ωB97X-D3(BJ) gives gaseous RuCp(allyl)(CO) (name: (allyl)(carbonyl)(cyclopentadienyl)ruthenium) a Hirshfeld charge on Ru of 0.32 e, a q_Hirshfeld(Cp) of -0.06 e, a Hirshfeld charge of the allyl group of -0.16 e and a Hirshfeld charge on the CO ligand of -0.10 e.
ωB97X-D3(BJ) gives gaseous RuF6 (name: ruthenium hexafluoride) a Hirshfeld charge on Ru of 1.05 e, a minimum Hirshfeld charge on a single F atom of -0.21 e, a maximum Hirshfeld partial charge among the F atoms of -0.16 e, a Hirshfeld spin on Ru of 1.36, a minimum Hirshfeld spin population on any F atom of 0.06 and a highest Hirshfeld-partitioned spin population at a single F center of 0.20.
ωB97X-D3(BJ) gives gaseous RuH(PF3)2⁻ (singlet, anion of: hydridobis(trifluorophosphine)ruthenium) a Hirshfeld charge on Ru of -0.07 e, a Hirshfeld charge on H of -0.10 e and a Hirshfeld charge on each trifluorophosphine ligand of -0.41 e.
ωB97X-D3(BJ) gives gaseous RuOI⁻ (quintet, anion of: iodooxoruthenium) a Hirshfeld charge on Ru of 0.11 e, a Hirshfeld charge on O of -0.56 e, a Hirshfeld charge on I of -0.55 e, a Hirshfeld spin on Ru of 3.19, a Hirshfeld spin on O of 0.67 and a Hirshfeld spin on I of 0.14.